First-principles data

MgCN2 (R-3m), (01-12) surface, ending in N over MgC, from the bulk band edges / HSE06 hybrid DFT / ionization energy: 6.15 eV